wurtzite GaN, Rh interstitial defect, defect charge +1, total spin 1, approximate point group C3v by r²SCAN on HSE06 geometries => total gallium spin population 0.09 electrons, total nitrogen spin population 0.56 electrons, total rhodium spin population 1.35 electrons
zinc-blende GaP (space group F-43m), Si on Ga's site next to a vacancy of Ga, charge -1, spin 1/2, about C1 symmetry by PBEsol on HSE06 geometries => total gallium spin population 0.12 electrons, total phosphorus spin population 0.88 electrons, total silicon spin population 0.00 electrons
HfZrO4 (space group Pc), Ga on Hf's site next to Ga on Hf's site, polar orthorhombic phase, Hf and Zr in alternate (001) planes, charge -1, spin 1/2, about C1 symmetry by PBEsol on HSE06 geometries (remark: this charge is never the stable one) => total gallium spin population -0.01 electrons, total hafnium spin population 0.00 electrons, total oxygen spin population 1.01 electrons, total zirconium spin population -0.01 electrons
β-Ga2O3 (space group C2/m), Li on Ga's site next to a vacancy of O, charge +2, spin 1, on the Ga site with 4 O at a mean 1.84 Å and the O site with 3 Ga at a mean 1.91 Å, about Cs symmetry by DD-PBE0 on HSE06 geometries => total gallium spin population -0.04 electrons, total lithium spin population -0.01 electrons, total oxygen spin population 2.05 electrons